Computed values

| Formula | Space group | Functional | Result |
|---|---|---|---|
| Li$_{5}$VO$_{4}$F | No. 9 | r2SCAN+U | electron mass (at 24° from a) 3.0 m_e; electron mass (along [101]) 8.5 m_e; electron mass (along b) 21 m_e |
| Rb$_{2}$GeSi$_{3}$O$_{9}$ | No. 176 | r2SCAN meta-GGA | electron mass (in the ab plane) 0.49 m_e; electron mass (along c) 0.40 m_e |